Calculations on Al₃As₂Sb in I-4m2 with HSE yield a single-crystal elastic constant C13 of 48.85 GPa, a single-crystal elastic constant C33 of 104.6 GPa, a single-crystal elastic constant C44 of 50.30 GPa, a VRH Poisson's ratio of 0.252, a Vickers hardness (empirical model) of 6.018 GPa and a vL (polycrystal) of 5.537 km/s. Calculations on TaCu₂ in P6/mmm with HSE yield a single-crystal elastic constant C13 of 86.32 GPa, a single-crystal elastic constant C33 of 420.6 GPa, a single-crystal elastic constant C44 of 52.17 GPa, a VRH Poisson's ratio of 0.291, a vL (polycrystal) of 4.839 km/s and an aggregate shear-wave velocity VS of 2.629 km/s. With rVV10, we obtain for Ru₄S₃OCl₄ in P3m1 a single-crystal elastic constant C13 of 23.26 GPa, a single-crystal elastic constant C33 of 42.50 GPa, a single-crystal elastic constant C44 of 8.50 GPa, a maximum spin magnetic moment on a single atom of 0.172 μB and a VRH Poisson's ratio of 0.322. With GGA-PBEsol, we obtain for RbNiSe2 in I-4m2 a single-crystal elastic constant C13 of 24.58 GPa, a single-crystal elastic constant C33 of 37.21 GPa, a single-crystal elastic constant C44 of 23.70 GPa, a VRH Poisson's ratio of 0.238, a vL (polycrystal) of 3.561 km/s and an aggregate shear-wave velocity VS of 2.089 km/s.